Computed values

Al4InP4Sb [#82] by HISS (remark: doubtful) => effective mass of electrons 0.32 m_e
MgZn4S4Te [#160] by r2SCAN => orientationally averaged effective hole mass (harmonic average) 0.330 m_e
LaAgCdAs2 [#156] by PBEsol (remark: without LO-TO splitting) => top zone-centre optical mode 181 cm-1
Li2LaAlO4 [#121] by r2SCAN+D3(BJ) => computed direct band gap 5.541 eV